First-principles data

| Formula | Symmetry | System | Theory | Remark | Result |
|---|---|---|---|---|---|
| AgAuS<sub>2</sub> | C2/m | uniaxial strain ε = +1% along [100] | r²SCAN+D3(BJ) | - | lowest optical phonon at the zone centre (negative if imaginary) 40.87 cm⁻¹ |
| Ca2PdPt | Fm-3m | - | r2SCAN | doubtful | mean Fermi velocity 5.692 10⁵ m/s |
| ordered Hf<sub>0.5</sub>Zr<sub>0.5</sub>Au<sub>2</sub>CuZn<sub>2</sub> | C2/m | - | r2SCAN | - | density of states within about 0.4 eV of the Fermi level 0.465 states/eV per atom; highest zone-centre vibration of the computed cell 203.2 cm⁻¹ |
| Pt<sub>7</sub>Sn | Fm-3m | - | GFN1-xTB (tight binding) | - | volume 17 Å³/atom |